Within DFT-r2SCAN, tetragonal CaBaGeTe₄ (I4̄, no. 82) is found to have a clamped-ion permittivity ε_∞ computed with the r2SCAN functional of 7.56.
monoclinic GaBa₂O₃ (P2₁, no. 4) was studied in DFT-r2SCAN, where its calculated density equals 5.68 g/cc, its energy above the lowest-energy combination of other phases equals 38 meV/atom and its E_coh per atom equals 5.08 eV atom⁻¹.
Within DFT-r2SCAN, the (331) surface of Cs2AuI (Fm-3m) is found to have a specific surface energy of 0.17 J/m^2.
Within DFT-r2SCAN, monoclinic Ti₇Ge (Cm, no. 8) is found to have a V/N of 16.6 Å³/atom.
SrIn2RuO6 (Pnma) was studied in DFT-r2SCAN, where its calculated density equals 6.56 g/cc, its energy above the lowest-energy combination of other phases equals 79 meV/atom and its E_coh per atom equals 4.87 eV atom⁻¹.
Within r2SCAN+rVV10, rhombohedral In₂₇As₂₄S₄ (R3, no. 146) is found to have an E_form of -0.39 eV atom⁻¹.
cubic GaAgS₂(111) surface (Fd3̄m, no. 227) was studied in DFT-r2SCAN, where its specific surface energy equals 0.25 J/m^2.
Mn4CoIr3 (P63/mmc) was studied in DFT-r2SCAN, where its total magnetic moment per atom equals 0.00 μB per atom.
triclinic Cu₂₉MgO₄₀As₄ (P1̄, no. 2) was studied in DFT-r2SCAN, where its shear modulus of elasticity equals 36 GPa and its elastic modulus (E) equals 99 GPa.
LiY (Pm-3m) was studied in the RPA on formation and cohesion (on r2SCAN's orbitals), where its RPA energy of formation ΔE_f equals 0.14 eV atom⁻¹ and its E_coh (RPA) equals 2.71 eV atom⁻¹.
CuOsO3 (R-3c) was studied in DFT-HSE06, where its V/N equals 10.3 Å³/atom.
Within DFT-r2SCAN, tetragonal FeMnBiSrO₅ (P4/nmm, no. 129) is found to have an E_form of -1.93 eV atom⁻¹.